SrSeV2O8 (C2/m)
functional: DFT-r2SCAN
remark: doubtful: two programs disagree under PBEsol
imaginary part of the refractive index at 589 nm: 0.000
imaginary part of the refractive index at 193 nm: 1.275

ZrW2MoSe5S3 (Pm)
functional: r²SCAN+D3(BJ)
remark: doubtful
imaginary part of the refractive index at 589 nm: 0.589

ordered Cd0.25Hg0.75S (Pm-3m)
functional: DFT-PBEsol
remark: doubtful
imaginary part of the refractive index at 589 nm: 0.545

ordered Cd0.2Hg0.2Zn0.6Se (Cm)
functional: DFT-PBEsol
remark: doubtful
imaginary part of the refractive index at 589 nm: 0.423

SnSO (P2_13)
functional: DFT-r2SCAN
remark: doubtful
imaginary part of the refractive index at 589 nm: 0.437

TaTiNb4Ge4 (P4/m)
functional: DFT-PBEsol
remark: doubtful: two programs disagree under PBEsol
imaginary part of the refractive index at 589 nm: 3.032

ordered FeGe4As1.5P2.5 (P1)
functional: DFT-HSE06
remark: doubtful
imaginary part of the refractive index at 589 nm: 0.006

V2AuS4 (Imm2)
functional: DFT-PBEsol
remark: doubtful: two programs disagree under PBEsol
imaginary part of the refractive index at 589 nm: 1.743